Computed values

PBEsol run on anatase cell of 16 TiO2 units with 1 Be and 1 W occupying Ti positions, lowest arrangement found, stress-free, space group P1, the ideal anatase cell's axes a ≤ b (remark: not checked against measurements; the cell is polar, so this may be a frozen ferroelectric's response; includes local shifts around the defects) finished: ionic polarization P_ion (nominal charges) = 6.2 μC/cm2
PBEsol run on perovskite CaTiO3 with 1 In for Ti and 1 F for O in 8 formula units, lowest arrangement found, stress-free, space group P1, pseudocubic axes a ≤ b ≤ c (remark: not checked against measurements; functionals disagree on how polar it is; the cell is polar, so this may be a frozen ferroelectric's response; includes local shifts around the defects) finished: ionic polarization P_ion (nominal charges) = 8.5 μC/cm2
r2SCAN+rVV10 run on (110)-oriented SrTiO3/SrHfO3 perovskite superlattice, 3 and 1 cation planes in turn, stress-free, space group P21, pseudocubic axes a ≤ b (remark: not checked against measurements; the cell is polar, so this may be a frozen ferroelectric's response; omits the quantum motion that keeps real SrTiO3 non-polar) finished: ionic polarization P_ion (nominal charges) = 14.6 μC/cm2
PBEsol run on rutile TiO2 with 1 La for Ti and 1 V for Ti in 16 formula units, lowest arrangement found, stress-free, space group P1, the ideal rutile cell's axes a ≤ b (remark: not checked against measurements; the rutile cell is partly reconstructed; the rutile cell can't hold a distortion that may lower it; the cell is polar, so this may be a frozen ferroelectric's response; undoped rutile TiO2 comes out much too soft; includes local shifts around the defects) finished: ionic polarization P_ion (nominal charges) = 6.0 μC/cm2
LDA run on rutile TiO2/HfO2 (101) superlattice, 3 and 1 cation planes in turn, stress-free, space group P21/c, the ideal rutile cell's axes (remark: not checked against measurements; the rutile cell can't hold a distortion that may lower it; functionals disagree on whether it's polar; undoped rutile TiO2 comes out much too soft) finished: ionic polarization P_ion (nominal charges) = 0.0 μC/cm2
PBEsol run on V-doped anatase TiO2 (4 V on Ti sites and 1 Ti vacancy per 16 formula units), lowest arrangement found, stress-free, space group C2, the ideal anatase cell's axes a ≤ b (remark: not checked against measurements; the cell is polar, so this may be a frozen ferroelectric's response; includes local shifts around the defects) finished: ionic polarization P_ion (nominal charges) = 10.6 μC/cm2
PBEsol run on perovskite BaTiO3 with 1 Bi for Ba and 1 K for Ba in 8 formula units, lowest arrangement found, stress-free, space group Cm, pseudocubic axes a ≤ b ≤ c (remark: not checked against measurements; functionals give different space groups; the cell is polar, so this may be a frozen ferroelectric's response; includes local shifts around the defects) finished: ionic polarization P_ion (nominal charges) = 34.8 μC/cm2